{"compound": "CH2CH(CH2)O* → CH2CHO* + CH2* on Mo(110)", "method": "rev-vdW-DF2", "remark": "not checked against measurements", "reaction energy relative to isolated adsorbed species, without coadsorbate interactions [eV]": -0.36}
{"compound": "the reaction CH3C(C)CCCH3* → 2 CH3CC* on Ru(10-11)", "method": "RPBE//rev-vdW-DF2", "remark": "not checked against measurements", "reaction energy relative to isolated adsorbed species, without coadsorbate interactions [eV]": -0.47}